{"compound": "monoclinic Bi₂FeO₅", "space_group": "P2₁", "method": "r²SCAN+U+rVV10", "crystal density [g/cm^3]": 8.73, "energy above the convex hull of competing phases [meV atom⁻¹]": 48}